Computed values

Formula	Symmetry	System	Functional	Remark	Result
TiCuAl2	P4/mmm	-	mBEEF	-	E_f -0.43 eV/atom
HfNi6Al	P-6m2	on the lattice of HfNi6Sn	rev-vdW-DF2	-	electronic DOS in a window of about ±0.2 eV centered on the Fermi energy 0.920 states/eV per atom
monoclinic GaCl2Br	No. 12	at 4.5 GPa	HSE06+D3	-	calculated smallest valence-to-conduction band gap at the same k-point 5.112 eV
hexagonal Y2ScGa6	No. 191	-	TM	doubtful: it relaxed to a cell whose proportions differ from the given one's by over 8%	mean atomic volume 19.1 Å^3/atom
trigonal Zr2PtS4Se2	No. 156	-	rVV10	-	frequency of the lowest Γ-point optical mode (negative values denote imaginary frequencies) 23.30 cm-1
V6N	P-31m	on the lattice of Mn6N	PBEsol+DMFT	-	largest long-lived d-shell local moment in the paramagnetic state 0.201 μ_B; largest instantaneous d-electron local moment 1.818 μ_B; m*/m_band 1.268
CuIn2SnBi	P3m1	-	PET-OMat-S (machine-learned potential)	-	mean atomic volume 26.6 Å^3/atom
tetragonal LiY2AuO2Te2	No. 115	uniaxially strained by +0.8% along [100]	OFR2	doubtful: the cell isn't fully relaxed	E(ε) − E(0) 0.372 meV atom⁻¹; uniaxial stress (tension positive) 0.930 GPa
orthorhombic In5Zn	No. 65	-	HSE06	-	E_f 0.05 eV/atom
orthorhombic Al5N2P2As	No. 44	-	LDA	doubtful	mh* (harmonic average over directions) 0.502 m₀
cubic VPd3Se4	No. 215	-	PBEsol	-	mean atomic volume 23.8 Å^3/atom
rhombohedral ordered Sn0.1Ge0.1Si0.8	No. 160	-	PBEsol	without LO-TO splitting	highest optical phonon frequency at Γ 488 cm-1
cubic LiScC	No. 216	-	PBEsol	without LO-TO splitting	highest optical phonon frequency at Γ 516 cm-1
monoclinic CaMg5Se6	No. 12	+0.5% (100) biaxial strain	SevenNet-l3i5+D3(BJ) (machine-learned potential)	-	mean atomic volume 21.0 Å^3/atom
triclinic TiGeSn2S4Se4	No. 1	-	optB88-vdW	-	calculated band gap 0.18 eV
monoclinic NbMnTe4	No. 10	-	HSE06	doubtful: it includes the strain energy of another functional's geometry	E_f -0.40 eV/atom